First-principles data

[harmonic transition-state theory on RPBE//rev-vdW-DF2] reaction Mo(CH3NCH2)(N(CH3)2)3* → Mo(N(CH3)2)3* + CH3NCH2* on Si-terminated Mo5Si3(110) (remark: further bonds break past the saddle): log10 of the forward rate constant in s⁻¹ (200 °C) = 0.7, log10 of the forward rate constant in s⁻¹ (300 °C) = 2.8, log10 of the forward rate constant in s⁻¹ (400 °C) = 4.3, log10 of the backward rate constant in s⁻¹ (300 °C, per site at unit coverages) = -9.2
[harmonic transition-state theory on rev-vdW-DF2] reaction IrCl(CO)3* → IrCl(CO)2* + CO* on Si-terminated IrSi(011) (axes b < a < c) precovered with 7.6 Si per nm², slab area 1.57 × 10⁻¹⁴ cm² per cell (remark: this method missed its lab check on clean surfaces' barriers; an adsorbed state may be short-lived; it may split as it lands; only an estimate, as no saddle converged; may be too fast, as any rise to the separated fragments isn't counted): log10 of the forward rate constant in s⁻¹ (200 °C) = 8.3, log10 of the forward rate constant in s⁻¹ (300 °C) = 9.6, log10 of the forward rate constant in s⁻¹ (400 °C) = 10.5
[harmonic transition-state theory on RPBE//rev-vdW-DF2] the reaction Ir(Me-amd)(CO)2* → Ir(CH3NC(CH3)NCH2)(CO)2* + H* on Ir(111) precovered with 5.6 NH per nm², 1.61 nm² cell, Me-amd: N,N'-dimethylacetamidinate (remark: the layer has a lower arrangement that the search missed; the layer rearranges into a higher form than its reference, and a lower one may exist; the search may have missed a lower arrangement of the layer; may be too fast, as any rise to the separated fragments isn't counted; the reactant is unbound in this method, so this means little): log10 of the forward rate constant in s⁻¹ (200 °C) = 2.9, log10 of the forward rate constant in s⁻¹ (300 °C) = 4.6, log10 of the forward rate constant in s⁻¹ (400 °C) = 5.8
[harmonic transition-state theory on optB88-vdW//rev-vdW-DF2] reaction NiCp(NO)* → Ni(Cp)* + NO* on Ni/Si-terminated NiSi(111) precovered with 2.6 Si per nm², slab area 1.16 × 10⁻¹⁴ cm² per cell (remark: the same calculation in rev-vdW-DF2 missed its lab check on clean surfaces' barriers; an adsorbed state may be short-lived; may be too fast, as any rise to the separated fragments isn't counted): log10 of the forward rate constant in s⁻¹ (200 °C) = 11.0, log10 of the forward rate constant in s⁻¹ (300 °C) = 11.3, log10 of the forward rate constant in s⁻¹ (400 °C) = 11.6
[harmonic transition-state theory on RPBE//rev-vdW-DF2] the reaction Mo(Cp)* → Mo* + (Cp)* on Mo/Si-terminated tetragonal MoSi2(110) (remark: DFT didn't follow the whole path): log10 of the forward rate constant in s⁻¹ (200 °C) = -15.6, log10 of the forward rate constant in s⁻¹ (300 °C) = -10.8, log10 of the forward rate constant in s⁻¹ (400 °C) = -7.5, log10 of the backward rate constant in s⁻¹ (300 °C, per site at unit coverages) = 10.3
[harmonic transition-state theory on rev-vdW-DF2] reaction chd* → cyclo[CH₂CHCHCHCHCH]* + H* on Ru(0001) precovered with 5.9 CH₃ per nm², 1.02 nm² cell, chd: 1,3-cyclohexadiene (remark: this method missed its lab check on clean surfaces' barriers; may be too fast, as any rise to the separated fragments isn't counted): log10 of the forward rate constant in s⁻¹ (200 °C) = 11.3, log10 of the forward rate constant in s⁻¹ (300 °C) = 11.7, log10 of the forward rate constant in s⁻¹ (400 °C) = 11.9
[harmonic transition-state theory on optB88-vdW//rev-vdW-DF2] the reaction N2O* → N2* + O* on Mo(110) precovered with 10.7 O per nm², 1.12 nm² cell (remark: the same calculation in rev-vdW-DF2 missed its lab check on clean surfaces' barriers; the layer rearranges into a higher form than its reference, and a lower one may exist; an adsorbed state may be short-lived; it may split as it lands; the layer has a lower arrangement that the search missed): log10 of the forward rate constant in s⁻¹ (200 °C) = 12.3, log10 of the forward rate constant in s⁻¹ (300 °C) = 12.5, log10 of the forward rate constant in s⁻¹ (400 °C) = 12.6
[harmonic transition-state theory on RPBE//rev-vdW-DF2] the reaction Cu(hfac)2* + H* → Cu(hfac)* + Hhfac* on Al/Cu-terminated η2-CuAl(001) (axes b < c < a), Hhfac: hexafluoroacetylacetone (enol), hfac: hexafluoroacetylacetonate: log10 of the forward rate constant in s⁻¹ (200 °C, per site at unit coverages) = -1.7, log10 of the forward rate constant in s⁻¹ (300 °C, per site at unit coverages) = 1.0, log10 of the forward rate constant in s⁻¹ (400 °C, per site at unit coverages) = 2.9, log10 of the backward rate constant in s⁻¹ (300 °C, per site at unit coverages) = -5.0
[harmonic transition-state theory on rev-vdW-DF2] reaction Cu(hfac)* → Cu* + hfac* on Al/Cu-terminated θ-CuAl2(101), hfac: hexafluoroacetylacetonate (remark: this method missed its lab check on barriers; the saddle has no imaginary mode on a rigid slab; the surface itself rearranges; the barrier may be far too high, as the path may not begin at the reactant's lowest pose): log10 of the forward rate constant in s⁻¹ (200 °C) = 7.6, log10 of the forward rate constant in s⁻¹ (300 °C) = 8.6, log10 of the forward rate constant in s⁻¹ (400 °C) = 9.3
[harmonic transition-state theory on rev-vdW-DF2] reaction HfCp2Cl2* + H* → HfCpCl2* + CpH* on Hf/N-terminated HfN(100) (remark: this method missed its lab check on barriers; a lower minimum lies just before the saddle; only an estimate, as no saddle converged): log10 of the forward rate constant in s⁻¹ (200 °C, per site at unit coverages) = 2.2, log10 of the forward rate constant in s⁻¹ (300 °C, per site at unit coverages) = 3.9, log10 of the forward rate constant in s⁻¹ (400 °C, per site at unit coverages) = 5.1
[harmonic transition-state theory on RPBE//rev-vdW-DF2] cleavage of Al(C₂H₅)Cl* into Al(C₂H₅)* + Cl* on a D0₂₃ ZrAl₃(110) slab terminated by Al: log10 of the forward rate constant in s⁻¹ (200 °C) = 11.7, log10 of the forward rate constant in s⁻¹ (300 °C) = 11.8, log10 of the forward rate constant in s⁻¹ (400 °C) = 12.0, log10 of the backward rate constant in s⁻¹ (300 °C, per site at unit coverages) = 10.8
[harmonic transition-state theory on rev-vdW-DF2] surface reaction SiH₂Cl₂(ads) → SiH₂Cl(ads) + Cl(ads) on Co/Si-terminated CoSi(100) initially covered with PF₃ at 4.3 per nm², slab area 1.17 × 10⁻¹⁴ cm² per cell (remark: this method missed its lab check on clean surfaces' barriers; the barrier may be too low, as DFT didn't follow the whole path): log10 of the forward rate constant in s⁻¹ (200 °C) = 4.4, log10 of the forward rate constant in s⁻¹ (300 °C) = 5.9, log10 of the forward rate constant in s⁻¹ (400 °C) = 6.9, log10 of the backward rate constant in s⁻¹ (300 °C, per site at unit coverages) = 3.0, log10 of the reaction probability per collision from the gas (300 °C, if the layer doesn't block it) = -4.0
[harmonic transition-state theory on RPBE//rev-vdW-DF2] the reaction Al(C2H5)Cl2* → AlCl2* + C2H5* on Al-terminated Ni2Al3(10-11): log10 of the forward rate constant in s⁻¹ (200 °C) = 2.2, log10 of the forward rate constant in s⁻¹ (300 °C) = 3.9, log10 of the forward rate constant in s⁻¹ (400 °C) = 5.2, log10 of the backward rate constant in s⁻¹ (300 °C, per site at unit coverages) = 5.1, log10 of the reaction probability per collision from the gas (300 °C) = -0.4
[harmonic transition-state theory on optB88-vdW//rev-vdW-DF2] the reaction Rh(cod)* → Rh* + cod* on Rh(100), cod: 1,5-cyclooctadiene (remark: the same calculation in rev-vdW-DF2 missed its lab check on barriers; the path may rise further; only an estimate, as no saddle converged): log10 of the forward rate constant in s⁻¹ (200 °C) = -2.2, log10 of the forward rate constant in s⁻¹ (300 °C) = 0.4, log10 of the forward rate constant in s⁻¹ (400 °C) = 2.2, log10 of the backward rate constant in s⁻¹ (300 °C, per site at unit coverages) = 3.7
[harmonic transition-state theory on rev-vdW-DF2] cleavage of hydrogen from surface-bound AlH₂(CH₃), with AlH(CH₃) and H both staying adsorbed, on NiAl(100) terminated by aluminum (remark: this method missed its lab check on barriers): log10 of the forward rate constant in s⁻¹ (200 °C) = 9.5, log10 of the forward rate constant in s⁻¹ (300 °C) = 10.2, log10 of the forward rate constant in s⁻¹ (400 °C) = 10.7, log10 of the backward rate constant in s⁻¹ (300 °C, per site at unit coverages) = 8.6, log10 of the reaction probability per collision from the gas (300 °C) = 0.0
[harmonic transition-state theory on rev-vdW-DF2] surface dissociation step CH₂CC* + * → CHCC* + H* on Al/Ru-terminated RuAl(110) (remark: this method missed its lab check on barriers): log10 of the forward rate constant in s⁻¹ (200 °C) = 9.0, log10 of the forward rate constant in s⁻¹ (300 °C) = 9.7, log10 of the forward rate constant in s⁻¹ (400 °C) = 10.1, log10 of the backward rate constant in s⁻¹ (300 °C, per site at unit coverages) = 7.3
[harmonic transition-state theory on rev-vdW-DF2] bond cleavage in SiH₂I₂* giving SiHI₂* + H* on Si-terminated C54-TiSi₂(111) after preadsorption of 8.8 Br atoms nm⁻², slab area 1.36 × 10⁻¹⁴ cm² per cell (remark: this method missed its lab check on clean surfaces' barriers; the surface itself rearranges; the layer rearranges into a lower form than its reference; the layer has a lower arrangement that the search missed; the barrier may be too high, as the path starts above the reactants' lowest state; counts from the reactant's rearranged layer; the top may be too high, as its layer is in a higher form than the reactant's; the search may have missed a lower arrangement of the layer; may include a further rebuilding of the surface; the layer is metastable): log10 of the forward rate constant in s⁻¹ (200 °C) = -8.4, log10 of the forward rate constant in s⁻¹ (300 °C) = -4.7, log10 of the forward rate constant in s⁻¹ (400 °C) = -2.1
[harmonic transition-state theory on rev-vdW-DF2] reaction Si₃H₈* + Cl* → SiH₃SiH₂SiH₂* + HCl* on Si-terminated CoSi₂(111) precovered with 9.0 Cl per nm², slab area 1.12 × 10⁻¹⁴ cm² per cell (remark: this method missed its lab check on clean surfaces' barriers; the surface itself rearranges; the layer rearranges into a higher form than its reference, and a lower one may exist; the barrier may be too high, as the path starts above the reactants' lowest state; may include a further rebuilding of the surface; a lower path may have been missed; only an estimate, as no saddle converged): log10 of the forward rate constant in s⁻¹ (200 °C, per site at unit coverages) = -22.4, log10 of the forward rate constant in s⁻¹ (300 °C, per site at unit coverages) = -16.6, log10 of the forward rate constant in s⁻¹ (400 °C, per site at unit coverages) = -12.4, log10 of the backward rate constant in s⁻¹ (300 °C, per site at unit coverages) = -11.8
[harmonic transition-state theory on optB88-vdW//rev-vdW-DF2] the reaction IrF* → Ir* + F* on Al/Ir-terminated IrAl(110) precovered with 15.6 Al per nm², 1.02 nm² cell (remark: the same calculation in rev-vdW-DF2 missed its lab check on clean surfaces' barriers; no saddle, as the path falls straight to the products): log10 of the forward rate constant in s⁻¹ (200 °C) = 10.3, log10 of the forward rate constant in s⁻¹ (300 °C) = 10.6, log10 of the forward rate constant in s⁻¹ (400 °C) = 10.9
[harmonic transition-state theory on optB88-vdW//rev-vdW-DF2] reaction Ru(PF3)2* → Ru(PF3)* + PF3* on Ru/Si-terminated CsCl-type RuSi(110) precovered with 6.2 P per nm², slab area 0.97 × 10⁻¹⁴ cm² per cell (remark: the same calculation in rev-vdW-DF2 missed its lab check on clean surfaces' barriers; the surface itself rearranges; the layer rearranges into a higher form than its reference, and a lower one may exist): log10 of the forward rate constant in s⁻¹ (200 °C) = 1.7, log10 of the forward rate constant in s⁻¹ (300 °C) = 3.8, log10 of the forward rate constant in s⁻¹ (400 °C) = 5.3, log10 of the backward rate constant in s⁻¹ (300 °C, per site at unit coverages) = 6.3
[harmonic transition-state theory on RPBE//rev-vdW-DF2] the reaction HfF* + H* → Hf* + HF* on Si-terminated HfSi(210) (axes b < c < a) (remark: a lower minimum lies just before the saddle): log10 of the forward rate constant in s⁻¹ (200 °C, per site at unit coverages) = -15.7, log10 of the forward rate constant in s⁻¹ (300 °C, per site at unit coverages) = -10.7, log10 of the forward rate constant in s⁻¹ (400 °C, per site at unit coverages) = -7.2
[harmonic transition-state theory on RPBE//rev-vdW-DF2] the reaction CCHCHCHC* → CHCHC* + CHC* on Sc/Si-terminated ScSi(010) (axes c < a < b) (remark: a much lower path may exist): log10 of the forward rate constant in s⁻¹ (200 °C) = -3.8, log10 of the forward rate constant in s⁻¹ (300 °C) = -0.8, log10 of the forward rate constant in s⁻¹ (400 °C) = 1.4, log10 of the backward rate constant in s⁻¹ (300 °C, per site at unit coverages) = 1.0
[harmonic transition-state theory on optB88-vdW//rev-vdW-DF2] reaction SiCl4* → SiCl3* + Cl* on Si-terminated MnP-type RhSi(011) (axes b < a < c) precovered with 3.8 CH2CHCH2 per nm², slab area 1.58 × 10⁻¹⁴ cm² per cell (remark: the same calculation in rev-vdW-DF2 missed its lab check on clean surfaces' barriers; the layer rearranges into a lower form than its reference; counts from the reactant's rearranged layer; the top may be too high, as its layer is in a higher form than the reactant's; the barrier may be too low, as DFT didn't follow the whole path; may be too fast, as any rise to the separated fragments isn't counted): log10 of the forward rate constant in s⁻¹ (200 °C) = -6.8, log10 of the forward rate constant in s⁻¹ (300 °C) = -3.2, log10 of the forward rate constant in s⁻¹ (400 °C) = -0.7
[harmonic transition-state theory on RPBE//rev-vdW-DF2] reaction AlH(hfac)* → Al(hfac)* + H* on Cu(111), hfac: hexafluoroacetylacetonate: log10 of the forward rate constant in s⁻¹ (200 °C) = 13.0, log10 of the forward rate constant in s⁻¹ (300 °C) = 13.1, log10 of the forward rate constant in s⁻¹ (400 °C) = 13.1, log10 of the backward rate constant in s⁻¹ (300 °C, per site at unit coverages) = 10.6
[harmonic transition-state theory on rev-vdW-DF2] Ti(CH₃)Cl₃* + AlI₂* -> Ti(CH₃)Cl₂* + AlClI₂* on Al-terminated Al₃Ti (110) (remark: this method missed its lab check on barriers): log10 of the forward rate constant in s⁻¹ (200 °C, per site at unit coverages) = 8.3, log10 of the forward rate constant in s⁻¹ (300 °C, per site at unit coverages) = 9.1, log10 of the forward rate constant in s⁻¹ (400 °C, per site at unit coverages) = 9.7, log10 of the backward rate constant in s⁻¹ (300 °C, per site at unit coverages) = 11.0
[harmonic transition-state theory on r2SCAN+rVV10//rev-vdW-DF2] the reaction Ni(CH3CH(CH3)NCHCHNC(CH3)CH3)(iPr-dad)* → Ni(iPr-dad)* + CH3CH(CH3)NCHCHNC(CH3)CH3* on Ni(111), iPr-dad: 1,4-diisopropyl-1,4-diazabutadiene (remark: the same calculation in rev-vdW-DF2 missed its lab check on barriers; its magnetic state may differ from rev-vdW-DF2's; close to its periodic image, so may depend on the cell's size; the saddle has no imaginary mode on a rigid slab): log10 of the forward rate constant in s⁻¹ (200 °C) = -0.6, log10 of the forward rate constant in s⁻¹ (300 °C) = 1.8, log10 of the forward rate constant in s⁻¹ (400 °C) = 3.5
[harmonic transition-state theory on rev-vdW-DF2] PtCl₂(CO)₂* → PtCl(CO)₂* + Cl* elementary reaction on Si-terminated PtSi ((011) facet, axes b < a < c) with an Si precoverage of 15.8 per nm², slab area 1.58 × 10⁻¹⁴ cm² per cell (remark: this method missed its lab check on clean surfaces' barriers; the surface itself rearranges; an adsorbed state may be short-lived; the barrier may be too high, as the path starts above the reactants' lowest state; the saddle has no imaginary mode on a rigid slab; the search may have missed a lower arrangement of the layer; the saddle is mainly another motion than the bond's breaking; may be too fast, as any rise to the separated fragments isn't counted): log10 of the forward rate constant in s⁻¹ (200 °C) = 9.5, log10 of the forward rate constant in s⁻¹ (300 °C) = 10.3, log10 of the forward rate constant in s⁻¹ (400 °C) = 10.8
[harmonic transition-state theory on r2SCAN+rVV10//rev-vdW-DF2] reaction Ta((CH3)3CN)(N(CH3)2)2* → Ta((CH3)3CN)(N(CH3)2)* + N(CH3)2* on N-terminated ε-TaN(10-11) (remark: the same calculation in rev-vdW-DF2 missed its lab check on barriers): log10 of the forward rate constant in s⁻¹ (200 °C) = 2.0, log10 of the forward rate constant in s⁻¹ (300 °C) = 4.0, log10 of the forward rate constant in s⁻¹ (400 °C) = 5.4, log10 of the backward rate constant in s⁻¹ (300 °C, per site at unit coverages) = 3.5
[harmonic transition-state theory on optB88-vdW//rev-vdW-DF2] the reaction Ti(NH3)Cp2* → Ti(NH2)Cp2* + H* on N/Ti-terminated TiN(100) (remark: the same calculation in rev-vdW-DF2 missed its lab check on barriers; the barrier may be far too high, as the path may not begin at the reactant's lowest pose): log10 of the forward rate constant in s⁻¹ (200 °C) = 4.9, log10 of the forward rate constant in s⁻¹ (300 °C) = 6.2, log10 of the forward rate constant in s⁻¹ (400 °C) = 7.2, log10 of the backward rate constant in s⁻¹ (300 °C, per site at unit coverages) = -1.8